Calculated properties

With PET-MAD-S 1.6 (machine-learned potential), we obtain for Sc4In3N7 in R-3m (R-3m order with 14% unlike pairs) a relative energy taking the R-3m atomic ordering with 29% unlike-species pairs as zero of -3.547 meV per atom.